Cs2NaAs (Cmcm), (111) slab
functional: r2SCAN+rVV10
surface energy: 0.3 J/m²

Ge3Te2O12 (P-6), (10-11) slab
functional: r2SCAN
remark: may be polar
surface energy: 0.8 J/m²

NiAg6Au17 (Immm)
functional: r2SCAN
bulk modulus: 141 GPa

Ta3W4N9 (P-31m)
functional: r2SCAN
formation energy: -0.8 eV per atom

CaAgAsO4 (Cmcm), (112) surface
functional: r2SCAN
ionization potential: 5.8 eV

TlLu17Ga18O54 (P3m1)
functional: HSE06
calculated band gap with spin-orbit coupling: 4.13 eV

scheelite-type thallous perrhenate
functional: HSE06
formation energy: -1.5 eV per atom

Ti2Ta2Ni11Te (I-4m2)
functional: r2SCAN
density: 9.64 g/cm³
energy above competing phases: 54 meV/atom
cohesive energy: 5.30 eV/atom
states at Fermi level: 0.41 per eV per atom

HfTi2Ni2 (C2/m)
functional: r2SCAN
net magnetic moment: 0.0 μB per atom

Nb6Si2O11 (P-3m1), (0001) slab
functional: r2SCAN
ionization potential: 6.1 eV

In15GeIrSi7O40 (P1)
functional: r2SCANh
calculated band gap with spin-orbit coupling: 1.60 eV
density: 5.18 g/cm³
energy above competing phases: 79 meV/atom

Nb2S3 (P-31m)
functional: PBEsol
bulk modulus: 64 GPa

Ni2PtGa (I-4m2)
functional: r2SCAN
remark: the magnetic order is undecided
largest atomic moment: 0.62 μB
magnetisation: 0.23 T
size of the spin polarisation at Fermi level: 75 %
lead of parallel spins over the best other order: 2 meV per magnetic atom

ScTe (P-3m1)
functional: r2SCAN+rVV10
formation energy: -1.3 eV per atom

Tb15PdP14 (I4/m)
functional: r2SCAN
remark: 4f moments left out
net magnetic moment: 0.0 μB per atom

Cs6MgGe8 (Pa-3), (210) surface
functional: r2SCAN
surface energy: 0.3 J/m²

Li7Ba6Cu3MgGe4Si2S24 (P2), P_S
functional: r2SCAN
room-temperature width of the acceptor's emission band: 0.33 eV

Fe14Cu3Al10Si (Pmm2)
functional: r2SCAN
bulk modulus: 140 GPa

K4CdAs2 (R-3m)
functional: DD-RSH-CAM with spin-orbit coupling
calculated excess of the least direct gap over the band gap by DD-RSH-CAM: 0.02 eV

ordered BaHf0.5Zr0.5N2 (Pmma)
functional: r2SCAN
shear modulus: 44 GPa
Young's modulus: 116 GPa

PdPtTl2 (Cmcm)
functional: r2SCAN
formation energy: -0.1 eV per atom

KVO2 (R-3m)
functional: r2SCAN
formation energy: -2.3 eV per atom

Ba2CaO2I2 (I4/mmm)
functional: DD-r2SCANH with spin-orbit coupling
calculated band gap: 5.5 eV

In6Ga17IrO36 (P1)
functional: HSE06
net magnetic moment: 0.0 μB per atom